Calculated properties

| Compound | Symmetry | Theory | W-site bond length averaged over the 8 nearest neighbours [Å] |
|---|---|---|---|
| WNbMo2 | P2/m | PBEsol | 2.740 |